DFT results

## LaF3(0001) facet, ligand transfer F* + SiHCl(CH3)2 → Cl* + SiHF(CH3)2, which hands Cl to a top La atom (originally bonded to 9 F), 1.33 nm^2 surface supercell
r2SCAN+rVV10 results
Cl-La distance at the transition state (a bond that the reaction forms): 3.03 Å
Si-F distance at the transition state (a bond that the reaction forms): 1.91 Å
Si-Cl distance at the transition state (a bond that the reaction breaks): 2.25 Å
F-La distance at the transition state (a bond that the reaction breaks): 2.56 Å
lower bound on the transition state's imaginary frequency: 81 cm-1